First-principles data

α-cristobalite SiO2(101) slab bearing 4.9 single silanols (≡Si-OH) per square nanometer of surface, band of the S-H stretch of SH bonded to Hf (one mode per cell) at the reacting site after the step O-HfBr3* + H2S → O-HfBr2(SH)* + HBr (earlier: HfBr4 binds at O-H and loses Br as HBr), cell covering 1.6 square nanometres by rev-vdW-DF2 (remark: such values missed their lab check in r2SCAN+rVV10; the product may have lower forms) => harmonic frequency 2561 cm^-1